With PBEsol on rescaled r2SCAN geometries, we obtain for decohesion at a (111) layer of magnesium atoms substituting for iridium in iridium (Ir) (Fm-3m) (Mg areal density 3.91 nm⁻², i.e. 1 per 4 in-plane primitive cells, uncharged cell, interlayer spacing 2.22 Å at the cut) (remark: the same calculation in r2SCAN missed its lab check) a segregation energy per Mg atom from the bulk to the relaxed fracture surface (negative for an embrittler) of -0.42 eV and a relative change in relaxed cleavage energy compared with the pristine crystal of -4.9 %.